Simulation summary

Within r2SCAN meta-GGA, Ga4Ir2ScY in Amm2, #38 is found to have an imaginary dielectric function ε2 (interband only) at 0.5 eV of 39, an imaginary dielectric function ε2 (interband only) at 0.75 eV of 34, an imaginary dielectric function ε2 (interband only) at 1 eV of 28, an imaginary dielectric function ε2 (interband only) at 1.25 eV of 24, an imaginary dielectric function ε2 (interband only) at 1.5 eV of 17 and an imaginary dielectric function ε2 (interband only) at 2 eV of 16.
TaTi5C6 in C2/m, #12 was studied in r2SCAN meta-GGA, where its imaginary dielectric function ε2 (interband only) at 3 eV equals 21 and its imaginary dielectric function ε2 (interband only) at 5 eV equals 11.